Computed values

the gas-phase reaction Ru(CO)4(SMe2) → Ru(CO)3(SMe2) + CO was studied in PBE0-D3(BJ), where its Ru-C distance to the leaving ligand in the reactant equals 1.934 Å, its total Wiberg-Mayer bond order to the leaving ligand equals 0.82, its relaxed force constant of the bond that breaks equals 232 N/m, its Bader charge on the leaving ligand in the reactant equals -0.23 e and its electronic dissociation energy to unrelaxed fragments equals 188 kJ/mol.
Within PBE0-D3(BJ), the gas-phase reaction RuCpEt(CO)2 → RuCp(CO)2 + Et is found to have a Ru-C distance to the leaving ligand in the reactant of 2.145 Å, a total Wiberg-Mayer bond order to the leaving ligand of 0.70, a relaxed force constant of the bond that breaks of 186 N/m, a Bader charge on the leaving ligand in the reactant of -0.19 e and an electronic dissociation energy to unrelaxed fragments of 263 kJ/mol.
Within PBE0-D3(BJ), the gas-phase reaction RuCpEt(CO)2 → RuCpEt(CO) + CO is found to have a Ru-C distance to the leaving ligand in the reactant of 1.851 Å, a total Wiberg-Mayer bond order to the leaving ligand of 1.09, a relaxed force constant of the bond that breaks of 351 N/m, a Bader charge on the leaving ligand in the reactant of -0.18 e and an electronic dissociation energy to unrelaxed fragments of 271 kJ/mol.
the gas-phase reaction RuCpMe(CO)2 → RuCpMe(CO) + CO was studied in PBE0-D3(BJ), where its Ru-C distance to the leaving ligand in the reactant equals 1.852 Å, its total Wiberg-Mayer bond order to the leaving ligand equals 1.09, its relaxed force constant of the bond that breaks equals 349 N/m, its Bader charge on the leaving ligand in the reactant equals -0.18 e and its electronic dissociation energy to unrelaxed fragments equals 269 kJ/mol.
the gas-phase reaction Ru(thd)2(CO)2 → Ru(thd)2(CO) + CO (thd: 2,2,6,6-tetramethyl-3,5-heptanedionato) was studied in PBE0-D3(BJ), where its Ru-C distance to the leaving ligand in the reactant equals 1.862 Å, its total Wiberg-Mayer bond order to the leaving ligand equals 1.06, its relaxed force constant of the bond that breaks equals 316 N/m, its Bader charge on the leaving ligand in the reactant equals -0.12 e and its electronic dissociation energy to unrelaxed fragments equals 228 kJ/mol.